Calculations on the etch step (*O)TiF3 + H2O(g) → *OH + TiF3(OH)(g) (H2O breaking the last Ti-O back bond; once the site has reacted with 2 HF; Ti in place of the reacting Si atom; the site also has a dative bond to *OH) on α-cristobalite SiO2(101) slab terminated by 4.9 single Si–OH groups per nm² of surface (1.63 nm² cell) with r2SCAN+rVV10 (remark: this method missed its lab check on barriers; a higher saddle may lie on the way; the saddle covers only a later part of the step; the saddle covers only part of the step) yield an activation energy Ea of the reverse reaction from an intermediate of 0.81 eV.